Calculated properties

| Formula | System | Theory | Remark | Bader charge of Ru (ground state) [e] | Bader charge of Ru (with the core hole, counting its charge) [e] |
|---|---|---|---|---|---|
| O-precovered Ru(0001) (0.25 ML, hcp sites, 2×2) | surface Ru atom (bonded to 9 Ru, and to Cl of the adsorbate; 1.2 Å below the adsorbate-free surface's top heavy atom) beside intact adsorbed WOCl4, coverage 0.99 × 10¹⁴ cm⁻² | r2SCAN on r2SCAN+rVV10 geometries | at best metastable, as a reacted form is lower | 0.12 | -0.18 |